clean Ru(0001) vs. AlN(0001) with 75% of the surface Al atoms terminated by NH<sub>2</sub> and 25% by NH<sub>3</sub>, initial uptake of tricarbonyl(trimethylenemethane)ruthenium after the inhibitor butylphosphonic acid (100 Pa; a layer with a one-molecule gap in each cell wherever it stays), precursor supplied at 10 Pa; transition-state theory on rev-vdW-DF2//r2SCAN+rVV10 (no better than guessing on published processes) (remark: this method missed its lab check on sticking probabilities; first steps on ideal surfaces, not a film's selectivity; this approach missed its lab check on selectivity; uptake on AlN may be too low; uptake on Ru(0001) is rough); log10 of the relative uptake rate on Ru(0001) versus AlN at 150 °C -8.3; log10 of the relative uptake rate on Ru(0001) versus AlN at 250 °C -7.0